DFT results

When the complex formed by Mg replacing Ti and a H interstitial defect in antiferrodistortive SrTiO3 (charge 0, spin 1/2, about C1 symmetry, nucleus: O with 1 H at 1.82 Å, 1 Ti at 1.86 Å, 1 Mg at 2.07 Å and 3 Sr at 2.71 to 2.92 Å, 2.76 Å from the atom with the most spin) is calculated with PBEsol on HSE06 geometries (remark: this charge is never the stable one; some of the distortion may be the host's own), the Fermi contact hyperfine coupling a_iso of ¹⁷O is -6.30 MHz, the ¹⁷O anisotropic HFCC A_aniso (A∥ = A_iso + 2A_aniso) is -10.3 MHz, the ¹⁷O quadrupolar coupling constant C_Q is 1.22 MHz and the ∫(ρ↑ − ρ↓) dV over the atom's Voronoi cell is 0.067 electrons. We ran HSE06 on r²SCAN geometries on an In atom (bonded to 6 O; 2.71 Å from the defect) at interstitial H (charge -1; as a hydroxyl; nearest metals In at 2.6 Å, In at 2.7 Å, In at 2.7 Å, In at 2.7 Å and In at 2.9 Å) in amorphous In2O3 (remark: such values missed their lab check, which had only other elements; a learned potential made the glass; it may ionize in a larger cell; metals trap two of the electrons, and in HSE06 such forms are almost never as stable as charge +1) and found that its ¹¹⁵In nuclear quadrupole coupling constant (C_Q) is 89 MHz. When a surface Hf atom (bonded to 5 O, and to Cl of the adsorbate; 1.7 Å below the adsorbate-free surface's top heavy atom) beside reacted HCl (split into Cl (on Hf) and H (on O)) on bare non-crystalline HfO2 (surface concentration Γ = 0.84 nm⁻²) is calculated with r²SCAN on r²SCAN+rVV10 geometries (remark: one small patch, and a learned potential made the glass; other products may be lower), the ground-state partial charge on Hf from Bader analysis is 2.60 e and the final-state Bader charge of Hf, including the core-hole charge is 2.71 e. We ran PW6B95-D3(BJ)//ωB97X-D3(BJ) on the gas-phase reaction MoO2Br2 + Si(NH2)(OSiH3)3 → MoO(OSi(OSiH3)3)(NH2)Br2 (second reactant: a molecular model of an amino group on oxide; surface modeled: silicon oxynitride) (remark: not checked against measurements; the new group bends back onto the metal, which a surface may not allow) and found that its 298 K reaction enthalpy is -60.6 kJ/mol. When an O atom (neighbours Ga at 1.91 Å (which has 4 O), Zn at 2.02 Å (4 O), Zn at 2.15 Å (4 O), In at 2.18 Å (5 O); 2.38 Å from the defect) at an O vacancy (charge +2; the missing O was bonded to 1 In, 1 Ga and 2 Zn; nearest metals Ga at 2.1 Å, Zn at 2.4 Å, In at 2.6 Å, Zn at 2.8 Å and In at 3.1 Å) in a-In–Ga–Zn–O with cation ratio In:Ga:Zn = 2:1:2 (1 eV broadening, energies calibrated against the measured ZnO peak) is calculated with r²SCAN with a full core hole (remark: not checked against measurements; a learned potential made the glass; includes a lasting rearrangement of the glass), the cross section at the 1st of 4 maxima in the O K-edge NEXAFS spectrum is 1.07 Mb, the O K-edge XANES peak height (absolute cross section, 2nd of 4 peaks) is 0.48 Mb, the σ_peak (O K-edge XAS, peak 3 of 4) is 0.45 Mb and the σ_abs at the 4th of 4 O K-edge maxima is 0.44 Mb. We ran r²SCAN+rVV10 on 1H-WS2 monolayer, free-standing, with two side-by-side S vacancies in the upper S plane and one Ca atom (adsorption minimum, atom coming from beneath the sheet) and found that its Ca Bader charge is 1.47 e, its site-projected moment of Ca (Hirshfeld scheme) is 0.00 μB, its total magnetic moment is 0.0 μB, its closest Ca–S distance is 2.81 angstrom and its closest Ca–W distance is 3.04 angstrom. We ran ωB97M-V/C-PCM//B3LYP-D4 on the aqueous GeH2(SiH3)-SiH3 + OH⁻ reaction (Ge–Si cleavage, SiGe cluster model) (microsolvated by 2 additional H2O, c(etchant) = 1 mol/L, direct path without an adduct) (remark: this method missed its lab check) and found that its Gibbs free energy of the reactant complex relative to the separated reactants at 25 °C is 36.6 kJ/mol, its free energy of activation for step 1 (Ge-Si bond rupture with Ge-O bond formation) relative to the separate reactants at 25 °C is 98.0 kJ/mol, its free energy at 25 °C of the bond-cleaved intermediate with a new group on the centre, relative to the isolated reactants is 84.6 kJ/mol, its TS2 free energy referenced to the free reactants (H-transfer step, T = 25 °C) is 93.5 kJ/mol and its Gibbs free energy of the product complex relative to the separated reactants at 25 °C is 27.6 kJ/mol. When an O vacancy near the interface of orthorhombic HfO2(100) on amorphous Al2O3 (1.3 Å into the amorphous Al2O3 from interface 1, at a site bonded to 3 Al, Fermi level at the VBM of orthorhombic HfO2, against O2 molecules) is calculated with HSE06 (remark: one site in one model; includes a wider rearrangement of the stack; not converged with the cell's size; a lower structure may be missing; not checked against measurements), the formation energy of the defect with charge q = +2 is -1.41 eV. When the reaction HCOOH* → HCO* + OH* on Mo(321) precovered with 10.8 F per nm² (1.11 nm² cell) is calculated with r²SCAN+rVV10//rev-vdW-DF2 (remark: not checked against measurements; the layer rearranges into a higher form than its reference, and a lower one may exist), the ΔE_rxn (species adsorbed separately) is -1.11 eV. We ran optB88-vdW on rev-vdW-DF2 geometries on an ordered monolayer of the thiol C6HF5S (R-SH → RS* + ½ H2, R = pentafluorophenyl) on bare (110)-oriented tantalum surface (molecular coverage 4.35 nm⁻², 2 per periodic cell) (remark: not checked against measurements; noisy by about 0.05 eV) and found that its bare-substrate work function is 5.00 eV. When a Ga atom (with a share of the trapped electrons; neighbours O at 1.86, 1.87 and 1.89 Å; nearest metal Ga at 2.49 Å; 5.09 Å from the defect) at interstitial H (charge -1; as a hydroxyl; nearest metals Zn at 2.3 Å, Ga at 2.6 Å, In at 2.7 Å, In at 2.7 Å and In at 2.8 Å) in amorphous In-Ga-Zn oxide (In:Ga:Zn = 1:2:1) is calculated with r²SCAN ΔSCF (remark: not checked against measurements; a learned potential made the glass; metals trap two of the electrons, and in HSE06 such forms are almost never as stable as charge +1; includes a lasting rearrangement of the glass; without the cell's charged background, about 0.2 eV higher per unit of positive charge), the Ga 2p XPS binding energy shift vs. the mean over Ga atoms in the defect-free film is -0.56 eV. We ran PBEsol on HSE06 geometries on the complex formed by In replacing Sn and N replacing O in cassiterite (SnO2) (charge +3, spin 1/2, about C1 symmetry, nucleus: Sn with 6 O at 2.02 to 2.35 Å, 3.38 Å from the atom with the most spin) and found that its ∫(ρ↑ − ρ↓) dV over the atom's Voronoi cell is 0.003 electrons. When the band of the antisymmetric C-H stretch of CH3 bonded to N (the lower in wavenumber of 2 such; 4 modes per cell) at the reacting site after the step Hf(NMe2)4 → Hf(NMe2)3* + NMe2* on Ru(0001) with no preadsorbed species (1.0 nm² surface cell) is calculated with rev-vdW-DF2 (remark: not checked against measurements; the product may have lower forms), the integrated IR absorption intensity per cell, polarised along the surface normal is 18 km/mol. We ran r2SCAN on α-Ga2O3 (R-3c) doped with Si on 1.56% of the Ga sites (6.5×10²⁰ cm⁻³) (neutral dopants arranged periodically, cell fixed to the undoped r2SCAN cell) (remark: not checked against measurements) and found that its mean lattice strain Δa/a on cell relaxation is 0.024 %, its stress-free strain along c is 0.033 %, its lattice strain perpendicular to the c axis upon cell relaxation is 0.020 %, its doping-induced linear strain coefficient β (ε = βN) is 0.37 Å³ and its theoretical bandgap variation arising from impurity-induced lattice strain alone is -0.008 eV. We ran DD-PBE0 on fluorine substituting for oxygen in amorphous indium gallium zinc oxide (In:Ga:Zn = 10:1:1) (at the oxygen site bound to gallium at 1.86 and 1.87 Å and to zinc at 1.97 Å before defect formation) (remark: a learned potential made the glass; not checked against measurements; one site in one model; includes a lasting rearrangement of the glass) and found that its Fermi level, counted upwards from the conduction band minimum, at which the ion takes two electrons and parts into a neutral O vacancy and a distant ion (charge +1) is 1.07 eV. When an extra Sn atom in PSG with P:Si = 1:8 (charge state +3, averaged over the lowest-energy site in each cell) is calculated with r2SCAN (remark: this method missed its lab check; the glass is a bond-switching model; charge or spin leaves the guest in some cells), the minimum interatomic distance to Sn is 2.01 angstrom.